{"formula": "gaseous InEt⁻", "case": "doublet, anion of: ethylindium", "xc": "ωB97X-D3(BJ)", "remark": "more diffuse functions might bind the anion more", "In Hirshfeld charge [e]": -0.52, "sum of Hirshfeld atomic charges over the CH2CH3 ligand [e]": -0.48, "Hirshfeld spin on In": 0.88, "ethyl group Hirshfeld spin population": 0.11}
{"formula": "the aqueous equilibrium [WO2(C2H4NO2)(OH)(H2O)] ⇌ [WO2(C2H4NO2)(OH)2]⁻ + H⁺", "case": "ligand, in any protonation state: glycinate", "xc": "ωB97M-V/SMD//B3LYP-D4 with 12 explicit outer waters plus a DLPNO-CCSD(T) correction found without them", "remark": "the same calculation in ωB97M-V/SMD missed its lab check; the method's mean absolute error on like measurements is 1.9 log units", "−log₁₀ K_a (T = 25 °C)": 3.9}
{"formula": "V_O + 2 H near the a-HfO2/a-SiO2 interface", "case": "0.3 angstroms inside the HfO2 (amorphous) from interface 1", "xc": "r²SCAN", "remark": "one site in one model; a metastable level in HSE06; the glass itself may hold the carrier; the passivant doesn't stay bonded at the defect; a nearby site is lower; a lower state of another sort isn't counted; an unsure charge correction; the same calculation in HSE06 missed its lab check", "+4/+3 CTL referenced to the VBM of amorphous HfO2 [eV]": 3.48}
{"formula": "(0001) surface of β-Si3N4 terminated by NH2 (6.0 nm⁻²) and NH (6.0 nm⁻²)", "case": "etch step (*N)2(*NH)Si(CF3) + HF(g) → (*N)2SiF(CF3) + *NH2 (HF breaking the Si-N back bond (to *NH)), supercell cross-section 1.50 nm²", "xc": "HSE06-D3(BJ)//r2SCAN+rVV10", "theoretical electronic gap of the starting thin slab model, counting surface states [eV]": 4.50, "vacuum-aligned HOMO level of the starting slab [eV]": -5.23, "vacuum-aligned LUMO level of the starting slab [eV]": -0.74, "theoretical thin-slab band gap including surface states with the products adsorbed [eV]": 4.50}
{"formula": "freestanding (011)-oriented monoclinic HfO2 (P21/c) thin film with a thickness of 5 cation layers", "case": "before adsorption", "xc": "one-shot HSE06 on r2SCAN+rVV10 orbitals and geometries", "remark": "not checked against measurements", "surface formation energy (mean of both faces) [J m⁻²]": 1.76, "relative energy with the bulk monoclinic (P21/c) phase set to zero [meV per cation]": 820.7}
{"formula": "ZrO2:Ce (Pca2₁, Ce on 9.38% of cation sites)", "case": "fully relaxed, one Zr29Ce3O64 SQS, lowest unconstrained polarization switching pathway found for 32 f.u.", "xc": "r²SCAN", "remark": "not checked against measurements", "activation barrier for ferroelectric switching [meV per formula unit]": 24.3}
{"formula": "HCOOH adsorbed on Si(111), with one H on each top Si atom", "case": "coverage 0.87 per nm², intact", "xc": "r2SCAN+rVV10", "sum of the net atomic Bader charges over the adsorbate [e]": -0.02, "adsorption-induced vacuum level shift [eV]": -0.15}
{"formula": "antiparallel bilayer of H-MoTe2 in AbA CbC stacking", "case": "stacking listed bottom to top, anions in uppercase", "xc": "optB86b-vdW", "remark": "not checked against measurements", "valence band maximum with respect to the top-surface vacuum level [eV]": -5.039, "conduction-band minimum (CBM) measured from the upper-surface vacuum level [eV]": -3.967}
{"formula": "RuO4 adsorbate on a hydroxylated α-Al2O3(0001) surface with a bridging OH coverage of 15.3 per nm²", "case": "non-dissociative adsorption, θ = 0.73 nm⁻²", "xc": "r2SCAN+rVV10", "remark": "not checked against measurements; the gap nearly closes, so it's sensitive to the cell and method", "binding energy to the surface (negative if bound) [eV]": -0.64}
{"formula": "Sc-doped tetragonal (P42/nmc) ZrO2 with Sc on 12.5% of cation sites and compensating vacancies on 3.12% of O sites", "case": "fully relaxed, single Zr28Sc4O62 SQS", "xc": "LDA", "remark": "not checked against measurements", "shortest axis of the pseudocubic unit cell [Å]": 5.021, "second-longest pseudocubic lattice parameter [Å]": 5.024, "longest pseudocubic lattice constant [Å]": 5.068}
{"formula": "neutral aqueous hydrolysis of Si(OSiH3)F2–OSiH3 (a cluster mimicking SiO2) at the Si–O bond", "case": "model with 3 extra explicit waters, reacting associatively in pure water", "xc": "B3LYP-D4/C-PCM", "remark": "this method missed its lab check", "G(top) − G(bottom) at 25 °C for the two points that set the ωB97M-V barrier [kJ mol⁻¹]": 48.9}
{"formula": "Ru", "sg": "P6_3/mmc, #194", "case": "silicon atoms randomly occupying ruthenium lattice sites, 12.0 for every 100 atomic sites of the perfect crystal", "xc": "GGA-PBEsol", "typical nearest-neighbor distance d(Si–Si) [Å]": 2.79, "typical separation of Si from its nearest Ru neighbour [Å]": 2.54, "typical nearest-neighbor distance d(Ru–Ru) [Å]": 2.60}